DFT results

crystal; symmetry; system; functional; remark; result
orthorhombic FeRhAu; Cmcm, no. 63; -; DFT-r2SCAN; -; "absolute value of eQV_zz/h at the gold nucleus 78.0 MHz; highest ν_NQR(Au) 41.9 MHz"
rhombohedral Sc₂NiIr₃; R3̄m, no. 166; Ir-193 Moessbauer spectrometry; DFT-r2SCAN; -; "Ir Mössbauer ΔEQ -4.03 mm/s; electric field gradient Vzz at Ir -24.8 ×10²¹ V/m²; η of the EFG at Ir 0.57"
monoclinic LiTl₃Np₂Se₆; C2/m, no. 12; -; r2SCAN+rVV10; -; "crystal binding energy relative to isolated atoms 4.08 eV/atom; mass density 7.68 g/cc"
monoclinic BiInO₄; P2/c, no. 13; (111) facet, outermost layer O, subsurface O, from the bulk band edges; DFT-r2SCAN; -; E_vac − E_CBM 5.74 eV
orthorhombic KNaPdTe₂; Cmc2₁, no. 36; -; r2SCAN+rVV10 shifted to the HSE06 gap; -; optical absorption coefficient for vertical transitions at a wavelength of 589 nm 20 per μm
hexagonal Ti₃Se₄; P6₃/m, no. 176; -; r2SCAN + spin-orbit coupling; -; "local orbital moment on Ti for spin quantisation along the c axis -0.006 μ_B; local orbital moment on Ti with [1 −0.11 0] as the spin quantisation axis -0.008 μ_B"
orthorhombic ZnAlON; Pmc2₁, no. 26; O-site vacancy, in equilibrium with the host's decomposition products; r2SCAN with HSE06 band edges; further charges may be stable; charge-state +2 formation energy (EF at the VB maximum) -0.38 eV
monoclinic Y₈CoIr₂; C2/m, no. 12; Ir-193 Moessbauer spectrometry; DFT-r2SCAN; -; "Ir Mössbauer ΔEQ -2.05 mm/s; electric field gradient Vzz at Ir -12.9 ×10²¹ V/m²; η of the EFG at Ir 0.41"
rhombohedral Y₁₆Mg₃Ni₄Al; R3m, no. 160; -; DFT-r2SCAN; -; electron population outside the atomic regions per formula unit 0.83
orthorhombic Ba₆Mn₅O₁₆; Cmce, no. 64; -; DFT-r2SCAN; -; "Weiss temperature -279 K; magnon band width 55 meV; largest spin-wave velocity 12 km/s; slowest spin-wave velocity vsw 3.6 km/s"
suolunite (Ca₂Si₂O₅(OH)₂·H₂O); -; T = 300 K; DFT-r2SCAN; -; cutoff frequency for 50% of the phonon heat transport in 100 nm grains 78 1/cm
monoclinic Sr₃PaPu₂N₆; C2/m, no. 12; -; DFT-HSE06; -; calculated energy gap 0.59 eV
junction between InAlN (In fraction 0.375) and AlGaN (Al fraction 0.25), strained to ZnO (0001); -; -; HSE06 + spin-orbit coupling; this method failed a lab check: barrier for holes; valence band lineup (In₀.₃₇₅Al₀.₆₂₅N measured from Al₀.₂₅Ga₀.₇₅N) -0.075 eV
CsFeBP3O11; Pnma; -; r2SCAN + spin-orbit coupling; -; "orbital magnetic moment of iron with spins along the b axis 0.012 μ_B; local orbital moment on Fe for spin quantisation along the c axis 0.013 μ_B"
K2MnF6; P63mc; -; r2SCAN+U; -; "√⟨u²⟩ per Cartesian component for K at 298 K 0.139 Å; √⟨u²⟩ per Cartesian component for Mn at 298 K 0.107 Å; √⟨u²⟩ per Cartesian component for F at 298 K 0.148 Å"
orthorhombic MoIr₃; Pmmn, no. 59; -; DFT-r2SCAN; -; η of the EFG at Mo 0.09